Simulation summary

The reaction Hhfac → hfac* + H* (by O-H scission, opening one of the surface's Si-O bonds; Hhfac = hexafluoroacetylacetone (enol)) on model SiOCH: methylated a-SiO2, 2.8 Si-CH3 nm⁻², 1.4 OH nm⁻² (cell footprint 1.45 nm²) was studied in r2SCAN+rVV10 (remark: one patch of a glass that a learned potential made; the slab may have a lower form), where its length of the new H-O bond in the product equals 0.98 Å and its length of the new O-Si bond in the product equals 1.69 Å.
The reaction AcOH → OAc* + H* (by O-H scission; AcOH = acetic acid) on amorphous HfO2 film surface with an areal OH density of 6.7/nm² (cell footprint 1.19 nm²) was studied in r2SCAN+rVV10 (remark: one patch of a glass that a learned potential made; other bonds change too), where its length of the new H-O bond in the product equals 0.98 Å and its length of the new O-Hf bond in the product equals 2.26 Å.